Hf3As2 [Pnma] by DFT (r2SCAN) → volume 19.4 Å3/atom
Li7N2Br [R-3m] by r2SCAN+rVV10 → volume 12.4 Å3/atom
ZrIn2Cl6 [Fm-3m] by r2SCAN+rVV10 → volume 27.1 Å3/atom
AlCd3Ba2 [Cm] by r2SCAN+rVV10 → volume 30.2 Å3/atom